VCu in P4/mmm was studied in LDA (VWN), where its computed band-gap energy equals 0.00 eV.